First-principles data

compound  system  theory  remark  ΔE$_{TS}$ (vs. separated reactants) [eV]  activation energy E$_{a}$ referenced to the adsorbed state [eV]  change in transition-state energy on inhibition, inhibited minus uninhibited, most favourable site on each surface [eV]  E(adsorbed products) − E(separated reactants) [eV]
clean Ru(0001) surface  reaction HfCp(NMe2)3 → C11H22HfN3* + H* (by C-H scission; HfCp(NMe2)3 = (cyclopentadienyl)tris(dimethylamido)hafnium) at a full inhibitor layer of trichloro(propyl)silane (bound by Si(nPr)Cl3 → SiC3H7Cl* + 2 Cl*; 1.3 per nm²), less one molecule per cell,, surface cell area 1.57 nm²  rev-vdW-DF2//r2SCAN+rVV10  not checked against measurements; the inhibitors move aside, over an unknown barrier  -2.58  0.38  -0.25  -3.47